Simulation summary

TiN(111), with a full layer of O in the places of the next N, and H on one O in three, carrying the product of O-H* + CoCp(CO)2 → O-Co(CO)2* + CpH, reaction Co(CO)2* + H2 → Co(CO)(H2)* + CO, at a gas pressure of 10 Pa, in a 0.93 nm² simulation cell / transition-state theory on r2SCAN+rVV10 (remark: not checked against measurements; includes a rearrangement of the surface; the precursor's own reaction is doubtful) / Arrhenius activation energy for reaction from the adsorbed state (250 °C) 1.41 eV / log10 of the frequency factor for reaction of the adsorbed molecule in s⁻¹ at 250 °C 12.7 / common logarithm of the forward reaction rate coefficient (per second, from the adsorbed state) at 250 °C -0.9
bare Cu(111), reaction Ru(chd)(CO)3 → Ru(CO)3* + chd* (Ru(chd)(CO)3 = tricarbonyl(1,3-cyclohexadiene)ruthenium) at a full inhibitor layer of pyridine (bound by pyridine → C5H4N* + ½ H2; 4.7 per nm²), 1.48 nm² cell / optB88-vdW//r2SCAN+rVV10 (remark: not checked against measurements; a surface atom is drawn up, over an unknown barrier; from a constrained structure, not a true saddle) / transition-state energy referenced to the reactants at infinite separation 2.74 eV / energy barrier with respect to the adsorbed state 3.32 eV / shift of the transition-state energy by the inhibitor, inhibited less uninhibited surface, each at its best site 3.36 eV
Si(110), with one H on each top Si atom, reaction Si-H* + Si3H8 → Si-SiH3* + SiH3(SiH3), 1.25 nm² cell, gas at 10 Pa / transition-state theory on ωB97M-V//r2SCAN+rVV10 (remark: r2SCAN+rVV10 missed its lab check on sticking probabilities) / Arrhenius activation energy for reaction from the adsorbed state (250 °C) 2.73 eV / common logarithm of the forward reaction rate coefficient (per second, from the adsorbed state) at 250 °C -14.7 / log10(k_rev/s⁻¹) at 250 °C -15.0 / lg of the reactive collision probability at the surface at 250 °C -27.7
bare W(110), tetraisopropoxohafnium adsorbed on a full inhibitor layer of butanethiol (bound by BuSH → C4H9S* + ½ H2; 6.1 per nm²), 1.48 nm² cell, gas at 10 Pa / transition-state theory on rev-vdW-DF2//r2SCAN+rVV10 (remark: not checked against measurements; with estimated vibrations) / log10 of the equilibrium fractional coverage by the intact molecule at 250 °C, ignoring reactions -10.7
bare amorphous HfO2, HfCl4 adsorbed on a full inhibitor layer of aniline (bound by aniline → C6H6N* + H*; 1.7 per nm²), less one molecule per cell,, 1.19 nm² cell / transition-state theory on rev-vdW-DF2//r2SCAN+rVV10 (remark: not checked against measurements; one patch of a glass that a learned potential made; the reference layer relaxed to a lower form; with estimated vibrations) / Arrhenius desorption activation energy of the intact molecule at 250 °C 2.45 eV / log10(k_des/s⁻¹) for molecular desorption at 150 °C -12.1 / log10(k_des/s⁻¹) for molecular desorption at 250 °C -6.5 / log10(k_des/s⁻¹) for molecular desorption at 350 °C -2.7
amorphous Al2O3 with 7.2 OH per nm², MoO2Cl2 adsorbed on a full inhibitor layer of octylphosphonic acid (bound by OctPO3H2 → OctPO3H2*; 4.5 per nm²), 1.11 nm² cell, gas at 10 Pa / transition-state theory on r2SCAN+rVV10 (remark: not checked against measurements; one patch of a glass that a learned potential made; the reference layer relaxed to a lower form; the slab has a lower form; with estimated vibrations) / log10 of the equilibrium fractional coverage by the intact molecule at 400 °C, ignoring reactions -10.1
bare ruthenium(0001), reaction Ru(acac)3 → C15H20O6Ru* + H* (by C-H scission; Ru(acac)3 = tris(acetylacetonato)ruthenium) at a full inhibitor layer of bis(dimethylamino)dimethylsilane (bound by SiMe2(NMe2)2 → SiC6H17N2* + ½ H2; 1.9 per nm²), less one molecule per cell,, at a gas pressure of 10 Pa, in a 1.57 nm² simulation cell / transition-state theory on optB88-vdW//r2SCAN+rVV10 (remark: not checked against measurements; from a constrained structure, not a true saddle; the top may be a constrained point on the way into the layer; with estimated vibrations) / common logarithm of the net per-site reaction rate in s⁻¹ at 150 °C, competition from other reactions ignored 0.2 / common logarithm of the net per-site reaction rate in s⁻¹ at 250 °C, competition from other reactions ignored 0.8 / common logarithm of the net per-site reaction rate in s⁻¹ at 350 °C, competition from other reactions ignored 0.1
Mo(110), with half a layer of O in threefold hollows (2×1), reaction Ru(EtCp)2 → C14H17Ru* + H* (by C-H scission, on the surface's metal atoms; Ru(EtCp)2 = bis(ethylcyclopentadienyl)ruthenium) at a full inhibitor layer of butanethiol (bound by BuSH → C4H9S* + ½ H2; 5.0 per nm²), less one molecule per cell,, 1.82 nm² cell / r2SCAN+rVV10 (remark: not checked against measurements; an unconfirmed saddle; the reference layer relaxed to a lower form) / transition-state energy referenced to the reactants at infinite separation 1.57 eV / energy barrier with respect to the adsorbed state 2.22 eV / shift of the transition-state energy by the inhibitor, inhibited less uninhibited surface, each at its best site 2.01 eV
amorphous Si3N4 with 4.3 NH2 and 4.3 NH per nm², reaction [C9H21NO3Si]H* + Ru(EtCp)2 → [C9H21NO3Si]Ru(EtCp)* + EtCpH (Ru(EtCp)2 = bis(ethylcyclopentadienyl)ruthenium) at a full inhibitor layer of (3-aminopropyl)triethoxysilane (bound by APTES → SiC9H22NO3* + H*; 1.7 per nm²), 1.16 nm² cell / HSE06-D3(BJ)//r2SCAN+rVV10 (remark: not checked against measurements; a spectator ligand has slipped on or left its metal; an unconfirmed saddle; its edge-sharing tetrahedra may be unusually reactive; one patch of a glass that a learned potential made; the reference layer relaxed to a lower form; the slab has a lower form) / transition-state energy referenced to the reactants at infinite separation 3.05 eV / energy barrier with respect to the adsorbed state 3.96 eV
SiO2 (amorphous, dried, strained exposed Si, 1.4 free OH/nm²), reaction [C4H9S]* + Ru(tmm)(CO)3 → [C4H9S]Ru(tmm)(CO)2* + CO (Ru(tmm)(CO)3 = tricarbonyl(trimethylenemethane)ruthenium) at a full inhibitor layer of butanethiol (bound by BuSH → C4H9S* + H*; 0.7 per nm²), A = 1.45 nm² per cell / optB88-vdW//r2SCAN+rVV10 (remark: not checked against measurements; one patch of a glass that a learned potential made; the slab has a lower form) / E(adsorbed products) − E(separated reactants) 0.06 eV / ΔEr for non-interacting reactants going to non-interacting products 0.32 eV
Co native oxide surface model: wurtzite CoO(0001), 5.7 OH/nm², all bridging, reaction Ru(tmm)(CO)3 → C7H5O3Ru* + H* (by C-H scission; Ru(tmm)(CO)3 = tricarbonyl(trimethylenemethane)ruthenium) at a full inhibitor layer of ethanol (bound by EtOH + OH* → C2H5O* + H2O; 5.7 per nm²), A = 1.40 nm² per cell / r2SCAN+rVV10 (remark: an unconfirmed saddle; the inhibitors move aside, over an unknown barrier) / d(H–O) of the reacting pair at the TS 1.17 angstrom / d(C–Co) of the reacting pair at the TS 2.15 angstrom / d(C–H) of the reacting pair at the TS 1.52 angstrom / d(O–Co) of the reacting pair at the TS 2.09 angstrom
m-ZrO2(-111) hydroxylated with 4.5 bridging OH nm⁻², reaction O-H* + MoO2(acac)2 → O-MoO2(acac)* + Hacac (MoO2(acac)2 = bis(acetylacetonato)dioxomolybdenum), at a gas pressure of 10 Pa, in a 1.33 nm² simulation cell / transition-state theory on optB88-vdW//r2SCAN+rVV10 (remark: r2SCAN+rVV10 missed its lab check on sticking probabilities; includes a rearrangement of the surface; with estimated vibrations) / common logarithm of the net per-site reaction rate in s⁻¹ at 150 °C, competition from other reactions ignored 4.0 / common logarithm of the net per-site reaction rate in s⁻¹ at 250 °C, competition from other reactions ignored 4.1 / common logarithm of the net per-site reaction rate in s⁻¹ at 350 °C, competition from other reactions ignored 4.1 / common logarithm of the net per-site reaction rate in s⁻¹ at 450 °C, competition from other reactions ignored 4.0
bare CoSi2(111), ending in a Si-Co-Si trilayer, reaction aniline → C6H6N* + H* (by C-H scission), 1.10 nm² cell / r2SCAN+rVV10 / q_Bader of the reacting Co atom at the transition state -0.54 e / q_Bader of the reacting Si atom at the transition state 0.61 e / q_Bader of the reacting C atom at the transition state -0.21 e / q_Bader of the reacting H atom at the transition state -0.19 e
amorphous MoO3 with 4.1 × 10¹⁴ OH/cm² (model of Mo native oxide), reaction O-H* + HfCl4 → O-HfCl3* + HCl at a full inhibitor layer of pyridine (bound by pyridine → C5H4N* + H*; 2.0 per nm²), at a gas pressure of 10 Pa, in a 1.46 nm² simulation cell / transition-state theory on HSE06-D3(BJ)//r2SCAN+rVV10 (remark: not checked against measurements; a structure isn't fully relaxed; from a constrained structure, not a true saddle; its electronic state is in doubt; one patch of a glass that a learned potential made; with estimated vibrations) / common logarithm of the net per-site reaction rate in s⁻¹ at 150 °C, competition from other reactions ignored -1.1 / common logarithm of the net per-site reaction rate in s⁻¹ at 250 °C, competition from other reactions ignored 1.6 / common logarithm of the net per-site reaction rate in s⁻¹ at 350 °C, competition from other reactions ignored 3.4